DFT results

r2SCAN run on InGaAl2P4 [Amm2, no. 38] finished: lattice constant a = 3.943 angstrom, lattice parameter b = 7.907 angstrom, cell parameter along the c axis = 11.14 angstrom
OFR2 run on CuMoO4-III [P-1], C substituting for O (next to 2 Cu and 1 Mo), 1 in 16 (remark: not the ground state) finished: electronic density of states near the Fermi level (within about 0.4 eV) = 0.281 states/eV per atom, spin polarization around the Fermi energy = -29.16 %, net spin magnetisation per cell = 1.306 μB, max. atomic spin moment m_s = 0.516 μB